crystal, system, method, remark, activation enthalpy at 298 K relative to the separated reactants on the singlet surface [kJ mol⁻¹]
gas-phase reaction HfCpCl3 + Si(OCH3)(OSiH3)3 → Hf(OSi(OSiH3)3)CpCl2 + CH3Cl, second reactant: a molecular model of a methoxy group; surface modeled: silica, r2SCAN-D4//ωB97X-D3(BJ), not checked against measurements, 166.4